Computed values

hexagonal Sc$_6$IrTe$_2$ [P-62m, hexagonal]
functional: DFT-r2SCAN
DOS near E$_F$ (about ±0.4 eV): 0.959 states/eV per atom

Ba2AuN [R-3m], (11-20) surface, 18.0 Å film
functional: DFT-HSE06
theoretical smallest valence-to-conduction band gap at the same k-point: 1.120 eV

Rb2MnSe2 [Ibam], Co substituting for Mn, 1 in 6
functional: r2SCAN+rVV10
remark: not the ground state
net magnetic moment of the simulation cell (spin only): 28 Bohr magnetons
largest single-site spin moment (m$_{max}$): 4.427 Bohr magnetons

hexagonal TeAsCl [P6$_3$mc, hexagonal], 2D form, 1 layer
functional: DFT (LDA)
remark: doubtful
ionisation energy: 7.18 eV

β-LiSn [I4$_1$/amd, tetragonal], (001) surface plane, 17.1 Å film
functional: DFT-PBEsol
WF: 4.03 eV

tetragonal ordered Si$_{0.75}$Ge$_{0.25}$O$_2$ [P-4, tetragonal]
functional: PET-OMAD-S (machine-learned potential)
alloy formation enthalpy from the I-42d parent compounds SiO$_2$ and GeO$_2$: 10.05 meV per atom

orthorhombic Nb$_{10}$Se$_3$O [Amm2, orthorhombic]
functional: HSE06+D3(BJ)
DOS near E$_F$ (about ±0.4 eV): 0.511 states/eV per atom

orthorhombic Pt$_3$B [P222$_1$, orthorhombic], Al substitutional on B (AlB), 1 in 8
functional: r2SCAN+SOC
DOS near E$_F$ (about ±0.4 eV): 0.477 states/eV per atom

tetragonal SrScPd$_2$Al [I-4m2, tetragonal]
functional: DFT-r2SCAN
heat of formation: -0.74 eV atom⁻¹

orthorhombic Mg$_2$LaPt [Cmcm, orthorhombic], (010) surface plane, 10.3 Å film
functional: PET-OMAD-S (machine-learned potential)
surface energy γ: 0.82 J/m^2

trigonal InAuCuBi [P3m1, trigonal]
functional: PET-MAD-S 1.6 (machine-learned potential)
arithmetic mean of the Voigt and Reuss shear moduli: 22.14 GPa
modulus of elasticity (Hill average): 60.79 GPa
elastic constant C$_{11}$: 104.3 GPa
elastic constant C$_{12}$: 74.08 GPa
elastic constant C$_{13}$: 57.50 GPa
elastic constant C$_{33}$: 129.0 GPa

BaO8Cl2 [Fddd], F substituting for O (2-fold site), 1 in 32
functional: DFT-HSE06
substitution energy E$_{sub}$: 0.07 eV

monoclinic SiGe$_2$N$_4$ [P2$_1$/m, monoclinic], (010) surface plane, 4.5 Å film
functional: optB86b-vdW
ionisation energy: 6.14 eV

tetragonal HfCrPt$_6$ [P4/mmm, tetragonal], Y substitutional on Hf (YHf), 1 in 4
functional: DFT-PBEsol
DOS near E$_F$ (about ±0.4 eV): 0.887 states/eV per atom
spin polarization P close to the Fermi level: 52.02 %
net magnetic moment of the simulation cell (spin only): 10.9 Bohr magnetons
largest single-site spin moment (m$_{max}$): 2.925 Bohr magnetons

trigonal Zr$_2$TiSe$_6$ [P-31m, trigonal], 2D form, 2 layers
functional: HSE06+D3
cleavage energy: 0.27 J/m^2

orthorhombic YRu$_2$CP [Cmcm, orthorhombic]
functional: DFT-PBEsol
heat of formation: -0.74 eV atom⁻¹